DFT results

- Y2V2O7 in C2/m, No. 12: HSE06 calculated band gap 1.10 eV
- SnSb3Te6 in Cm: SOGGA calculated band gap 0.00 eV
- Ag5Cu in P4/mmm, No. 123, (110) surface plane, film thickness 8.1 Å: HSE06 calculated band gap 0.00 eV
- alpha-LiAlSi2O6, (001) surface plane, film thickness 4.9 Å: HISS calculated band gap 5.50 eV
- CuHg2InSe4 in Cm: PBEsol+D3 calculated band gap 0.00 eV
- Pd2Ag7 in P-31m, No. 162, (0001) surface plane, film thickness 20.8 Å: HSE06 calculated band gap 0.00 eV
- SrAl2Te4, (100) film, about 12 Å thick (on the ordered crystal's own axes): HSEsol calculated band gap 2.43 eV
- GaAl4N5 in I4/m, No. 87, (110) surface plane, film thickness 13.7 Å: vdW-DF3-opt2 calculated band gap 2.49 eV